bare Pnma-NiSi(010) (shortest cell edge along b), C atom (bonded to N and 3 C; one of 2 alike) of intact adsorbed W(NtBu)2(NMe2)2, 0.44 nm⁻² coverage
functional: PBEsol ΔSCF on r2SCAN+rVV10 geometries
remark: not checked against measurements; the thin slab distorts; the surface is metastable, as it has a lower form; partly dissociated, with a bond stretched by over 18%
core-level C 1s binding-energy shift (relative to C bonded to N and 3 C in gaseous W(NtBu)2(NMe2)2, after adding the adsorbate-free surface's work function): -0.17 eV

Si(100)-(2×1), with one OH and one H on each dimer, and every OH on the same side of the row, C atom (in C3HCoNO4; bonded to O and Co; one of 3 alike) of reacted Co(CO)3(NO) (turned into C3HCoNO4 (with H from the slab, on Si)), coverage 0.85 per nm²
functional: PBEsol ΔSCF on r2SCAN+rVV10 geometries
remark: not checked against measurements; the surface is metastable, as it has a lower form; other products may be lower; less sure, as electrons probably drifted into a level that the hole pulls down
C 1s CLS vs. gaseous Co(CO)$_{3}$(NO) (C site bonded to O and Co): -2.52 eV

SiO$_{2}$ on the polar planes of SiC (4H polytype), C atom (bonded to 1 C at 1.66 Å and 3 Si at 1.91 to 1.94 Å; bonded to the added C; 6.4 Å into the 4H-SiC from the interface at the Si face (0001) of 4H-SiC) at C on Si's site (charge 0; 5.8 Å into the 4H-SiC from the interface at the Si face (0001) of 4H-SiC) in a stack
functional: HSE06 ΔSCF
remark: atoms' shifts narrowly missed their lab check; one small model of the interface
C 1s core-level shift relative to the same atom in the defect-free structure: 0.68 eV

bare Ir(111) surface, C atom (bonded to 2 H, and to 2 Ir of the surface) of intact adsorbed CH2, 0.98 nm⁻² coverage
functional: r2SCAN ΔSCF on r2SCAN+rVV10 geometries
remark: not checked against measurements; at best metastable, as a reacted form is lower
C 1s BE shift from C with 4 bonded H neighbors in CH$_{4}$ vapor (WF of the adsorbate-free surface added): -2.29 eV
initial-state C 1s binding energy shift (vs. C bound to 4 H in gaseous CH$_{4}$, work function of the adsorbate-free surface added): 2.41 eV
final-state (FS) term of the C 1s CLS (ref. C bound to 4 H in CH$_{4}$ gas, adsorbate-free surface WF added): -4.70 eV

bare Ru(0001) surface, C atom (bonded to O and Co; one of 2 alike) of intact adsorbed dicobalt hexacarbonyl tert-butylacetylene, 0.63 nm⁻² coverage
functional: RPBE ΔSCF on r2SCAN+rVV10 geometries
remark: not checked against measurements; partly dissociated, with a bond stretched by over 18%
core-level C 1s binding-energy shift (relative to C bonded to O and Co in gaseous CCTBA, a mean over 6 such atoms, after adding the adsorbate-free surface's work function): -2.33 eV

clean a-InGaZnO$_{4}$ slab, C atom (bonded to O and Co; C-O 1.14 Å, C-Co 1.76 Å; one of 5 alike) of intact adsorbed dicobalt hexacarbonyl tert-butylacetylene, 0.86 nm⁻² coverage
functional: PBEsol ΔSCF on r2SCAN+rVV10 geometries
remark: not checked against measurements; one small patch, and a learned potential made the glass; less sure, as electrons probably drifted into a level that the hole pulls down
core-level C 1s binding-energy shift (relative to C bonded to O and Co in gaseous CCTBA, a mean over 6 such atoms): -0.08 eV

bare C54-phase TiSi$_{2}$(001), C atom (in C5H5; bonded to H and 2 C, and to Ti of the surface; one of 5 alike) of reacted TiCp(NMe2)3 (split into C6H18N3Ti (on Si and Ti) and C5H5 (on Ti)), 0.64 nm⁻² coverage
functional: r2SCAN ΔSCF on r2SCAN+rVV10 geometries
remark: not checked against measurements; the thin slab distorts; the surface is metastable, as it has a lower form; other products may be lower
core-level C 1s binding-energy shift (relative to C bonded to H, 2 C and Ti in gaseous TiCp(NMe2)3, after adding the adsorbate-free surface's work function): -1.52 eV
initial-state part of the C 1s shift (relative to C bonded to H, 2 C and Ti in gaseous TiCp(NMe2)3, after adding the adsorbate-free surface's work function): 0.67 eV
final-state (screening) part of the C 1s shift (relative to C bonded to H, 2 C and Ti in gaseous TiCp(NMe2)3, after adding the adsorbate-free surface's work function): -2.19 eV

clean AlN(10-10) slab, C atom (bonded to O and Mo, and to N of the surface; C-O 1.33 Å, C-Mo 2.22 Å, C-surface N 1.35 Å) of intact adsorbed Mo(CO)6, 1.08 nm⁻² coverage
functional: PBEsol ΔSCF on r2SCAN+rVV10 geometries
remark: not checked against measurements; a bond of the surface opens; less sure, as electrons probably drifted into a level that the hole pulls down
C 1s CLS relative to the C bonded to O and Mo in gas-phase molybdenum hexacarbonyl: -2.46 eV

bare Ta(110) surface, C atom (in C4F2; bonded to F and 2 C, and to Ta of the surface) of reacted hexafluorobutadiene (split into 4 × F (on Ta) and C4F2 (on Ta)), 0.81 nm⁻² coverage
functional: r2SCAN ΔSCF on r2SCAN+rVV10 geometries
remark: not checked against measurements; other products may be lower
core-level C 1s binding-energy shift (relative to C bonded to 2 C and F in gaseous C4F6, after adding the adsorbate-free surface's work function): -3.28 eV
initial-state part of the C 1s shift (relative to C bonded to 2 C and F in gaseous C4F6, after adding the adsorbate-free surface's work function): 0.52 eV
final-state (screening) part of the C 1s shift (relative to C bonded to 2 C and F in gaseous C4F6, after adding the adsorbate-free surface's work function): -3.80 eV

hydroxylated anatase TiO2(001), with 4.7 terminal OH per nm², C atom (bonded to 3 H and N; 5.4 Å above the adsorbate-free surface's top heavy atom; one of 4 alike) of intact adsorbed HfCp(NMe2)3, coverage 0.78 per nm²
functional: HSE06 ΔSCF on r2SCAN+rVV10 geometries
remark: not checked against measurements; the real surface's full reconstruction is left out; at best metastable, as a reacted form is lower
C 1s core-level shift relative to C bonded to 3 H and one N in gas-phase CpHf(NMe2)3: 0.52 eV

β-Si3N4(0001) with 6.0 NH2 and 6.0 NH per nm², C atom (in a molecule with no bond to the surface; bonded to 2 H, N and C; one of 8 alike) of intact adsorbed Hf(NEt2)4, coverage 0.67 per nm²
functional: HSE06 ΔSCF on r2SCAN+rVV10 geometries
remark: not checked against measurements
core-level C 1s binding-energy shift (relative to C bonded to 2 H, N and C in gaseous Hf(NEt2)4, a mean over 8 such atoms): -0.97 eV

hydroxylated β-Ga$_{2}$O$_{3}$(010) surface with 5.8 terminal and 5.8 bridging OH groups per nm², C atom (in CH4GaO; bonded to 3 H and Ga) of the adsorbed product of the step O-GaMe2* + H2O → O-GaMe(OH)* + CH4 (earlier: GaMe3 binds at O-H and loses Me as CH4), 0.73 nm⁻² coverage
functional: r2SCAN ΔSCF on r2SCAN+rVV10 geometries
remark: not checked against measurements; the product may have lower forms
C 1s binding energy shift with respect to C bound to 3 H and one Ga in gaseous trimethylgallium: -0.13 eV
initial-state term of the C 1s core-level shift versus C with 3 H and Ga neighbours in GaMe3 vapour: 0.80 eV
final-state (screening) contribution to the C 1s core-level shift relative to C bonded to 3 H and Ga in gaseous GaMe3: -0.93 eV

clean NiAl(110) slab, C atom (bonded to 3 H and N; one of 8 alike) of intact adsorbed Zr(NMe2)4, 1.08 nm⁻² coverage
functional: r2SCAN ΔSCF on r2SCAN+rVV10 geometries
remark: not checked against measurements
core-level C 1s binding-energy shift (relative to C bonded to 3 H and N in gaseous Zr(NMe2)4, a mean over 8 such atoms, after adding the adsorbate-free surface's work function): -0.73 eV
initial-state part of the C 1s shift (relative to C bonded to 3 H and N in gaseous Zr(NMe2)4, a mean over 8 such atoms, after adding the adsorbate-free surface's work function): 1.18 eV
final-state (screening) part of the C 1s shift (relative to C bonded to 3 H and N in gaseous Zr(NMe2)4, a mean over 8 such atoms, after adding the adsorbate-free surface's work function): -1.91 eV

hydroxylated α-Al2O3(0001), with 15.3 bridging OH per nm², C atom (in a molecule with no bond to the surface; bonded to 3 H and C; one of 6 alike) of intact adsorbed W(NtBu)2(NMe2)2, coverage 0.73 per nm²
functional: r2SCAN ΔSCF on r2SCAN+rVV10 geometries
remark: not checked against measurements
core-level C 1s binding-energy shift (relative to C bonded to 3 H and C in gaseous W(NtBu)2(NMe2)2): -0.76 eV
initial-state part of the C 1s shift (relative to C bonded to 3 H and C in gaseous W(NtBu)2(NMe2)2): 0.01 eV
final-state (screening) part of the C 1s shift (relative to C bonded to 3 H and C in gaseous W(NtBu)2(NMe2)2): -0.77 eV

TiN(111), with a full layer of NH in the places of the next N, C atom (in C4H10AlO; bonded to 3 H and C; one of 2 alike) of the adsorbed product of the step N-H* + AlMe2(OiPr) → N-AlMe(OiPr)* + CH4, coverage 1.08 per nm²
functional: RPBE ΔSCF on r2SCAN+rVV10 geometries
remark: not checked against measurements; an idealized termination; the product may have lower forms; the hole is probably overscreened in this small cell
core-level C 1s binding-energy shift (relative to C bonded to 3 H and C in gaseous AlMe2(OiPr), after adding the adsorbate-free surface's work function): -2.02 eV

bare Al(111), C atom (in C6H5CoO; bonded to O and Co) of the adsorbed product of the step CoCp(CO)2 → Co(C5H5)(CO)* + CO*, coverage 0.91 per nm²
functional: r2SCAN ΔSCF on r2SCAN+rVV10 geometries
remark: not checked against measurements; the product may have lower forms
C 1s binding energy plus the adsorbate-free surface's work function, minus the 1s binding energy of C bonded to O and Co in gas-phase CoCp(CO)2: -2.38 eV
initial-state part of the C 1s shift (relative to C bonded to O and Co in gaseous CoCp(CO)2, after adding the adsorbate-free surface's work function): 0.55 eV
final-state (screening) part of the C 1s shift (relative to C bonded to O and Co in gaseous CoCp(CO)2, after adding the adsorbate-free surface's work function): -2.93 eV